Calculated properties

rev-vdW-DF2 run on H/MoSi2(112) (tetragonal, Si termination, I precoverage 6.5 nm⁻²), 1.24 nm² of surface per periodic cell (remark: the surface itself rearranges; the layer rearranges into a lower form than its reference) finished: shortest bond from adsorbate H to surface Si = 1.60 Å